Calculated properties

tetragonal Ta$_{3}$B$_{2}$ [P4/mbm, no. 127], substitutional indium on the tantalum site (In$_{\mathrm{Ta}}$) (12-fold site), 1 in 18 | OFR2 | DOS near E$_{F}$ (about ±0.4 eV) 0.295 states/eV per atom
hexagonal AgPt$_{3}$ [P$\bar{6}$m2, no. 187], neutral interstitial carbon atom (C$_{\mathrm{i}}$), 36-atom cell | PBEsol | DOS near E$_{F}$ (about ±0.4 eV) 1.000 states/eV per atom
Mn2Co5Ni [Cmmm], Cu substituting for Mn, 1 in 8 | r2SCAN | DOS near E$_{F}$ (about ±0.4 eV) 0.922 states/eV per atom | near-E$_{F}$ spin polarization -40.30 % | net magnetic moment of the simulation cell (spin only) 59.27 μ_B | largest single-site spin moment (m$_{max}$) 3.253 μ_B
monoclinic In$_{3}$NPSb [Cm, no. 8] | BEEF-vdW | DOS near E$_{F}$ (about ±0.4 eV) 0.139 states/eV per atom